Simulation summary

rev-vdW-DF2 gives the band of the twist of SiH2 bonded to C and Ge (mixed with the rock of CH3 bonded to Si; one mode per cell) at the reacting site after the step SiH3CH3(g) → SiH2CH3* + H* (at neighbouring atoms of two dimers in one row (bare Ge and bare Ge)) on clean Si(001)-(2×1) surface (2.4 nm² cell) (remark: the product may have lower forms) a vibrational frequency in the harmonic approximation of 582 cm^-1.